DFT results

- inverse spinel cobalt orthotitanate in Imma, neutral antisite titanium on the cobalt sublattice (4-fold site), 28-atom cell: HSE06 (remark: not the ground state) computed maximum gap around the Fermi energy 1.058 eV, net spin magnetisation per cell 19 μ_B, maximum local spin moment 2.670 μ_B
- alpha-La2W2O9, substitutional potassium impurity at the tungsten site (5-fold site), 1 in 4: PBEsol computed maximum gap around the Fermi energy 1.485 eV, computed occupied-unoccupied gap 0.433 eV
- half-Heusler HfRhAs, neutral hafnium vacancy, 24-atom cell: r²SCAN computed maximum gap around the Fermi energy 0.356 eV, computed occupied-unoccupied gap 0.000 eV
- Hf2PtS5Se in P3m1: LDA computed maximum gap around the Fermi energy 0.345 eV, computed occupied-unoccupied gap 0.345 eV